Calculated properties

formula & space group & case & method & result \\
\hline
tungsten disilicide & I4/mmm & chemical (antisite) disorder, long-range order parameter 0.76, where 1 is ordered and 0 random & r2SCAN on PBEsol geometries & density of states at the Fermi level 0.27 states/(eV atom); ΔE per atom with respect to the ideal crystal 0.308 eV atom⁻¹ \\
zirconium nitride & Fm3̄m & vacancies created by randomly removing Zr atoms, 12.0 per 100 lattice sites, or 24% of the Zr sites & r2SCAN on PBEsol geometries & density of states at the Fermi level 0.081 states/(eV atom) \\